Simulation summary

r2SCAN meta-GGA gives an isolated S solute atom in Hf4Zr3N8 in #12 a heat of solution of S on N's site of 0.08 eV, a heat of solution of S on N's site at saturation of 2.18 eV and a change of volume by one atom of S on N's site of 8.5 Å³.